First-principles data

crystal; symmetry; system; method; remark; result
Al–Ca pair (neutral atoms, isolated); -; lowest electronic state found, classical scattering, repulsive part of the potential, Al projectile on a stationary Ca target, lab-frame energy; scalar-relativistic r2SCAN; not checked against measurements; "nuclear stopping power per unit atomic number density at 167 eV 269 eV Å²; nuclear stopping power per unit atomic number density at 502 eV 422 eV Å²; nuclear stopping power per unit atomic number density at 1673 eV 608 eV Å²; nuclear stopping power per unit atomic number density at 5020 eV 785 eV Å²"
one N atom replacing one O atom in amorphous Ga-Zn oxide (Ga:Zn atomic ratio 1:5); -; where the host O had one 1.82 Å bond to Ga and three bonds to Zn of 1.96, 2.02 and 2.38 Å; r²SCAN; "a learned potential made the glass; not checked against measurements, and a related check on crystals missed; a single hole may be bound too weakly; one site in one model"; "donor ionization energy (+1/0) 1.19 eV; (0/-1) defect level below the bottom of the conduction band 0.65 eV; (+1/0) defect level above the top of the valence band 0.10 eV; acceptor ionization energy (0/-1) 0.64 eV"
wurtzite gallium(III) nitride; -; Au(Ga) center, total spin moment of 1 μB in the -1 charge state and 0 μB in the -2 charge state; HSE; -; "generalised configuration coordinate offset ΔQ between the -1 and -2 charge states 2.85 amu^½ Å; peak atomic displacement for the -1/-2 charge-state pair 0.17 angstrom"
the reaction SiF2I* → SiF2* + I* on Si-terminated MnP-type RhSi(011) (axes b < a < c); -; -; rev-vdW-DF2; the saddle has no imaginary mode on a rigid slab; "transition-state Si–I bond length for the bond being broken 2.81 angstrom; net atomic Bader charges summed over the adsorbate in the transition state -0.04 e; E_ZPE(TS) − E_ZPE(IS) -0.01 eV"
bond cleavage in CH3NCH2* yielding CH2NCH2* and H* on the Mo/N-terminated (001) facet of β-phase Mo2N; -; -; harmonic transition-state theory on optB88-vdW//rev-vdW-DF2; "the same calculation in rev-vdW-DF2 missed its lab check on barriers; the program warned about an electronic state"; log10 of the backward rate constant in site⁻¹ s⁻¹ at 300 °C and unit coverages 6.0
amorphous MoO3 with 4.1 OH per nm² (a model of molybdenum's native oxide), carrying the product of Mo(CO)6 → Mo(CO)5* + CO; -; reaction Mo(CO)5* + H2 → Mo(CO)5(H2) (which leaves the surface), 1.46 nm² cell, gas at 10 Pa; transition-state theory on HSE06-D3(BJ)//r2SCAN+rVV10; "not checked against measurements; from a constrained structure, not a true saddle; one patch of a glass that a learned potential made; the precursor's own reaction is doubtful; with estimated vibrations"; "log10 of the site-normalised net rate (s⁻¹) at 150 °C, parallel reactions not considered -0.8; log10 of the site-normalised net rate (s⁻¹) at 250 °C, parallel reactions not considered 0.1; log10 of the site-normalised net rate (s⁻¹) at 350 °C, parallel reactions not considered 0.7; log10 of the site-normalised net rate (s⁻¹) at 450 °C, parallel reactions not considered 1.2"
F at the (11-21)[1-100] symmetric tilt grain boundary in hcp Ru; -; one solute atom per 0.84 nm²; r²SCAN; "not checked against measurements; the host has moments that may be an artifact"; surface segregation energy from a substitutional site in bulk Ru, solute at its most stable site on either fracture surface (negative if bound) -5.65 eV
the reaction N(CH3)2* + CH3OH* → HN(CH3)2* + CH3O* on Mo(321); -; -; rev-vdW-DF2; not checked against measurements; ΔE of reaction with adsorbates at infinite separation -0.52 eV
H⁻ production by DEA to gas-phase AlH2(CF3) with AlH(CF3) as the neutral fragment; -; -; r2SCAN-D4//ωB97X-D3(BJ); not checked against measurements; thermochemical threshold E_th(0 K) 2.72 eV
diamond-structure Si (Fd-3m) in which Bi replaces 0.463% of the atoms (N_Bi = 2.3×10²⁰ cm⁻³); -; without spin-orbit coupling, periodic arrangement of neutral dopant atoms, undoped bulk r2SCAN cell dimensions; TASK on r2SCAN geometries; the same calculation in HSE06 missed its lab check; "theoretical ΔE_g (undoped host, same electron density, jellium background) -0.005 eV; optical mass m_opt with the donors replaced by host atoms and jellium at the same free-electron count 0.294 m_0; unscreened plasma frequency of the undoped host with the same number of electrons in a jellium background 1.04 eV"
amorphous InGaZnO4 quenched at 270 K/ps; -; "O atom (bonded to 1 In, 1 Ga and 2 Zn; 3.83 Å from the defect) at an O vacancy (charge +2; the missing O was bonded to 1 In and 2 Zn; nearest metals Zn at 1.9 Å, Zn at 2.3 Å, In at 2.4 Å, Zn at 3.3 Å and In at 3.3 Å)"; LAK on r2SCAN geometries; "such values missed their lab check; a learned potential made the glass; the sign means little, as η is near 1"; ¹⁷O quadrupolar coupling constant C_Q -2.07 MHz
diamond cubic Si; Fd-3m; Al on Si's site next to Ga on Si's site, charge -1, spin 1/2, about C3v symmetry, nucleus: Si with 4 Si at 2.35 to 2.36 Å, 5.83 Å from the atom with the most spin, mean of 3 alike; DD-PBE0 on HSE06 geometries; -; local spin population from Voronoi analysis 0.014 electrons
non-crystalline In–Ga–Zn oxide with [In]:[Ga]:[Zn] = 3:1:1; -; "10 non-hydroxyl O atoms (those within 4 Å of the defect) at interstitial H (charge +1; as a hydroxyl; nearest metals Ga at 2.4 Å, Zn at 2.7 Å, Zn at 2.8 Å, Zn at 2.9 Å and Ga at 3.0 Å)"; r²SCAN; "not checked against measurements; a learned potential made the glass; without the cell's charged background, about 0.2 eV higher per unit of positive charge"; average initial-state O 1s BE shift vs. the same atoms in the defect-free cell 0.14 eV
aqueous-phase B–O bond scission by H2O in the B(OH)2–OSi(OH)3 cluster model of borosilicate glass; -; associative pathway in pure water, 3 extra explicit H2O; DLPNO-CCSD(T)/CBS//B3LYP-D4 plus ωB97M-V/SMD solvation; this method missed its lab check; product-complex free energy at 25 °C, referenced to the free reactants 16.4 kJ mol⁻¹
threefold-coordinated Si atom bonded to two O and one Si near the interface of SiO2 on Si0.75Ge0.25(110) strained to the in-plane lattice constant of Si; -; 1.4 Å into the amorphous SiO2 from interface 1, total charge 0, reaction: Si-H → bare Si + H in a nearby bond; RPBE; "one path at one site in one model; the bonds that change differ from those named; a lower spin state wasn't relaxed; the same calculation in HSE06 missed its lab check"; "activation barrier in the forward direction 2.86 eV; back-reaction barrier, E_b,rev 0.54 eV"
gaseous SnHI2⁺; -; cation of: hydridodiiodotin; ωB97M-V//ωB97X-D3(BJ); -; ground-state 2S + 1 value 1
gas-phase reaction Al(CH3)3 + B(OH)(OSiH3)2 → Al(OB(OSiH3)2)(CH3)2 + CH4; -; "second reactant: a molecular model of boron's hydroxyl; surface modeled: silica"; transition-state theory with Eckart tunneling on ωB97M-V//ωB97X-D3(BJ); "not checked against measurements; overstated, as the saddle lies below the reactants"; "log10 of the fraction of collisions leading to reaction at 100 °C (high-pressure limit) -4.3; log10 of the fraction of collisions leading to reaction at 200 °C (high-pressure limit) -4.6; log10 of the fraction of collisions leading to reaction at 300 °C (high-pressure limit) -4.8; log10 of the fraction of collisions leading to reaction at 400 °C (high-pressure limit) -5.0"
gas-phase dissociation Ni(EtCp)H⁻ → Ni(EtCp) + H⁻; -; -; ωB97M-V//ωB97X-D3(BJ); "not checked against measurements; the double hybrid and the other functionals disagree"; D(0 K) 3.31 eV
wurtzite aluminium nitride; -; Ge(N) center, total spin moment of 2 μB in the +3 charge state and 3 μB in the +2 charge state; HSE06 + one-dimensional multiphonon theory; "one charge is never the lowest (negative U); a lower electronic state was found; one vibration describes it poorly; the repulsion is overstated; such values missed their lab check badly, and real capture can be far faster"; "σ_p (direct multiphonon, 300 K, q = +2) 3e-19 cm²; σ_p (direct multiphonon, 150 K, q = +2) 7.5e-21 cm²; σ_p (direct multiphonon, 450 K, q = +2) 1.6e-18 cm²; nonradiative hole capture coefficient at 300 K, direct multiphonon emission, for a centre initially in charge state +2 2.8e-12 cm³/s; activation energy of the hole capture cross section near 300 K for charge state +2 0.12 eV"
hydroxylated α-Al2O3(0001), with 15.3 bridging OH per nm²; -; reaction O-H* + Al(OiPr)3 → O-Al(OiPr)2* + iPrOH (first ligand exchange), 1.37 nm² cell; ωB97M-V//r2SCAN+rVV10; "not checked against measurements; other bonds change too"; energy change on going from the separated reactants to the separated products -1.63 eV
bare RuAl(110); -; Cl atom (bonded to W) of intact adsorbed WCl5, coverage 1.00 per nm²; r2SCAN on r2SCAN+rVV10 geometries; at best metastable, as a reacted form is lower; atoms-in-molecules (AIM) charge on Cl in the ground state -0.50 e
orthorhombic Ba2Bi4Cd3; Cmce, orthorhombic; r²SCAN geometry, a < c < b setting; PBEsol + Boltzmann transport with a constant mean free path; "the same calculation in r2SCAN missed its lab check; without dispersion, so weakly bound layers or chains may lie too far apart; the mean Hall coefficient's sign depends on the scattering that is assumed; may not be converged; so anisotropic that a polycrystal's value can lie far from the mean"; "Hall carrier density at 295 K from the absolute value of the average Hall coefficient 0.421 ×10²² cm⁻³; Hall mobility at 295 K divided by the mean free path in nm 3.95 cm2/V·s"
volume diffusion of aluminum in copper; -; -; r²SCAN; this method missed its lab check; "energy difference between substitutional Al and the most stable state of Al there 0.00 eV; substitutional aluminum–copper vacancy pair energy relative to the most stable aluminum state there 1.13 eV"
gaseous AsCl2; -; -; ωB97M-V//PBE0-D3(BJ); -; spin multiplicity of the lowest-energy spin state 2